Calculated properties

Formula  Space group  Method  Result
Cs5AuSn4  P-4m2  r2SCAN  density 4.10 g/cm³; energy above the convex hull of competing phases 114 meV atom⁻¹; cohesive energy Ec 2.27 eV atom⁻¹
tricalcium tungstate  P21/c  HSE06  net magnetization 0.00 μB per atom
Ca2Pb6Sn11O30  R-3  r2SCAN+rVV10  compression modulus 53 GPa
CsFeSiO4  P63  r2SCAN+U  density 3.87 g/cm³
CsPb  Pm-3m  PBE  density 4.35 g/cm³; cohesive energy Ec 1.24 eV atom⁻¹
WOsGe  Pnma  r2SCAN  density 16.59 g/cm³; energy above the convex hull of competing phases 313 meV atom⁻¹; cohesive energy Ec 6.38 eV atom⁻¹; total density of states (TDOS) at EF 0.49 per eV per atom
ScHf2Fe6  I41/amd  r2SCAN  ΔEf -0.23 eV atom⁻¹
Bi2HgO6  P-31m  HSE06  V/N 14.5 Å3/atom